Computed values

| compound | space group | theory | result |
|---|---|---|---|
| Br8CrK3Rb3 | C2/m | r2SCAN+U+rVV10 | number of electrons in occupied 4p states per Br atom 5.7; occupied Br 4p band centre relative to the VBM -2.50 eV |
| AgAuSe | Cmcm | r2SCAN meta-GGA | number of electrons in occupied 4d states per Ag atom 9.9; occupied Ag 4d band centre relative to the VBM -4.12 eV; number of electrons in occupied 5d states per Au atom 9.6; occupied Au 5d band centre relative to the VBM -4.04 eV; number of electrons in occupied 4p states per Se atom 4.7; occupied Se 4p band centre relative to the VBM -3.73 eV |
| IrPtScSn | F-43m | r2SCAN meta-GGA | number of electrons in occupied 3d states per Sc atom 1.9; centre of gravity of the occupied Sc 3d states with respect to the Fermi energy -3.17 eV; number of electrons in occupied 5d states per Ir atom 8.2; centre of gravity of the occupied Ir 5d states with respect to the Fermi energy -2.80 eV; number of electrons in occupied 5d states per Pt atom 9.1; centre of gravity of the occupied Pt 5d states with respect to the Fermi energy -3.87 eV |
| Ca2Ge2Sb | P4/mbm | r2SCAN+rVV10 | number of electrons in occupied 5p states per Sb atom 3.6; centre of gravity of the occupied Sb 5p states with respect to the Fermi energy -3.06 eV |
| AmPo6Tl9 | I4/m | r2SCAN+rVV10 | number of electrons in occupied 6d states per Am atom 1.8; centre of gravity of the occupied Am 6d states with respect to the Fermi energy -3.61 eV; number of electrons in occupied 5f states per Am atom 6.6; centre of gravity of the occupied Am 5f states with respect to the Fermi energy -0.58 eV; number of electrons in occupied 6s states per Tl atom 1.8; centre of gravity of the occupied Tl 6s states with respect to the Fermi energy -5.15 eV |
| CuIn5Pu | P4/mmm | r2SCAN meta-GGA | number of electrons in occupied 5s states per In atom 1.1; centre of gravity of the occupied In 5s states with respect to the Fermi energy -5.64 eV; number of electrons in occupied 5p states per In atom 1.9; centre of gravity of the occupied In 5p states with respect to the Fermi energy -3.26 eV |
| I4Tl2Zn | P21 | r2SCAN+rVV10 | number of electrons in occupied 6s states per Tl atom 2.0; occupied Tl 6s band centre relative to the VBM -3.90 eV; number of electrons in occupied 6p states per Tl atom 1.0; number of electrons in occupied 3d states per Zn atom 10; occupied Zn 3d band centre relative to the VBM -6.23 eV; number of electrons in occupied 5p states per I atom 5.4 |
| Au2Rb2Se4Zr | C222 | r2SCAN+rVV10 | number of electrons in occupied 4p states per Rb atom 6.0; occupied Rb 4p band centre relative to the VBM -11.19 eV; number of electrons in occupied 5d states per Au atom 9.6; occupied Au 5d band centre relative to the VBM -3.54 eV; number of electrons in occupied 4d states per Zr atom 3.0; number of electrons in occupied 4p states per Se atom 4.7 |
| C8H9NO6 | Pc | r2SCAN+rVV10 | number of electrons in occupied 2p states per N atom 3.6; occupied N 2p band centre relative to the VBM -6.40 eV |
| C6H6N4NiS2 | P212121 | r2SCAN+rVV10 | number of electrons in occupied 3d states per Ni atom 8.3; occupied Ni 3d band centre relative to the VBM -1.94 eV; number of electrons in occupied 2p states per C atom 2.5; occupied C 2p band centre relative to the VBM -5.43 eV; number of electrons in occupied 2p states per N atom 3.7; occupied N 2p band centre relative to the VBM -4.38 eV |
| C2Mn3Zn | P63/mmc | r2SCAN meta-GGA | number of electrons in occupied 3d states per Mn atom 5.6; centre of gravity of the occupied Mn 3d states with respect to the Fermi energy -3.09 eV; number of electrons in occupied 3d states per Zn atom 10; centre of gravity of the occupied Zn 3d states with respect to the Fermi energy -7.34 eV; number of electrons in occupied 2p states per C atom 3.4; centre of gravity of the occupied C 2p states with respect to the Fermi energy -5.11 eV |
| HfInNiPt | F-43m | r2SCAN meta-GGA | number of electrons in occupied 5s states per In atom 1.1; centre of gravity of the occupied In 5s states with respect to the Fermi energy -7.04 eV; number of electrons in occupied 5p states per In atom 2.5; centre of gravity of the occupied In 5p states with respect to the Fermi energy -3.81 eV |
| Au2Ba2H6Hg | C2/m | r2SCAN meta-GGA | number of electrons in occupied 5p states per Ba atom 6.0; occupied Ba 5p band centre relative to the VBM -13.08 eV; number of electrons in occupied 5d states per Au atom 9.7; occupied Au 5d band centre relative to the VBM -3.98 eV; number of electrons in occupied 5d states per Hg atom 10; occupied Hg 5d band centre relative to the VBM -6.33 eV |
| Au2Ca2Sn | Immm | r2SCAN meta-GGA | number of electrons in occupied 5d states per Au atom 9.8; centre of gravity of the occupied Au 5d states with respect to the Fermi energy -4.92 eV; number of electrons in occupied 5s states per Sn atom 1.7; centre of gravity of the occupied Sn 5s states with respect to the Fermi energy -7.33 eV; number of electrons in occupied 5p states per Sn atom 3.8; centre of gravity of the occupied Sn 5p states with respect to the Fermi energy -2.34 eV |
| Ti3Pd4As4 | I-42m | r2SCAN meta-GGA | number of electrons in occupied 4p states per As atom 3.9; occupied As 4p band centre relative to the VBM -3.23 eV |
| AsBi6O12 | R-3 | r2SCAN meta-GGA | number of electrons in occupied 6s states per Bi atom 1.7; centre of gravity of the occupied Bi 6s states with respect to the Fermi energy -8.14 eV; number of electrons in occupied 6p states per Bi atom 1.3; centre of gravity of the occupied Bi 6p states with respect to the Fermi energy -3.79 eV; number of electrons in occupied 4s states per As atom 0.7; centre of gravity of the occupied As 4s states with respect to the Fermi energy -9.41 eV |
| Tl3FeO6 | Cmc21 | r2SCAN meta-GGA | number of electrons in occupied 6s states per Tl atom 0.8; centre of gravity of the occupied Tl 6s states with respect to the Fermi energy -5.73 eV; number of electrons in occupied 6p states per Tl atom 0.7; centre of gravity of the occupied Tl 6p states with respect to the Fermi energy -3.45 eV; number of electrons in occupied 3d states per Fe atom 5.8; centre of gravity of the occupied Fe 3d states with respect to the Fermi energy -3.72 eV |
| LaYbZn2 | Fm-3m | r2SCAN meta-GGA | number of electrons in occupied 5d states per La atom 2.8; centre of gravity of the occupied La 5d states with respect to the Fermi energy -1.77 eV; number of electrons in occupied 4f states per La atom 0.2; centre of gravity of the occupied La 4f states with respect to the Fermi energy -0.84 eV; number of electrons in occupied 5d states per Yb atom 2.0; centre of gravity of the occupied Yb 5d states with respect to the Fermi energy -2.18 eV |
| Ga3Ni12Ti | P4/mmm | r2SCAN meta-GGA | number of electrons in occupied 3d states per Ti atom 3.0; centre of gravity of the occupied Ti 3d states with respect to the Fermi energy -2.75 eV; number of electrons in occupied 3d states per Ni atom 8.8; centre of gravity of the occupied Ni 3d states with respect to the Fermi energy -2.03 eV; number of electrons in occupied 4s states per Ga atom 1.3; centre of gravity of the occupied Ga 4s states with respect to the Fermi energy -7.43 eV |
| Br6CeNa2Tl | R3 | r2SCAN+U | number of electrons in occupied 6s states per Tl atom 2.0; occupied Tl 6s band centre relative to the VBM -3.99 eV; number of electrons in occupied 6p states per Tl atom 0.7; number of electrons in occupied 5d states per Ce atom 1.6; number of electrons in occupied 4f states per Ce atom 1.2; occupied Ce 4f band centre relative to the VBM -0.12 eV |
| BHO3Rb2 | Pnma | r2SCAN meta-GGA | number of electrons in occupied 4p states per Rb atom 6.0; occupied Rb 4p band centre relative to the VBM -9.80 eV; number of electrons in occupied 1s states per H atom 0.4; occupied H 1s band centre relative to the VBM -6.92 eV; number of electrons in occupied 2p states per B atom 1.1; occupied B 2p band centre relative to the VBM -3.93 eV |
| PbSr2 | Pnma | r2SCAN meta-GGA | number of electrons in occupied 6s states per Pb atom 1.8; occupied Pb 6s band centre relative to the VBM -7.97 eV; number of electrons in occupied 6p states per Pb atom 4.4; occupied Pb 6p band centre relative to the VBM -1.06 eV |
| CaF8Mg2Zn | Cmmm | r2SCAN meta-GGA | number of electrons in occupied 3d states per Zn atom 10; occupied Zn 3d band centre relative to the VBM -2.36 eV; number of electrons in occupied 2p states per F atom 5.8; occupied F 2p band centre relative to the VBM -1.99 eV |
| CaO7V3 | Pnma | r2SCAN+U | number of electrons in occupied 3d states per V atom 3.0; occupied V 3d band centre relative to the VBM -3.48 eV; number of electrons in occupied 2p states per O atom 4.9; occupied O 2p band centre relative to the VBM -3.97 eV |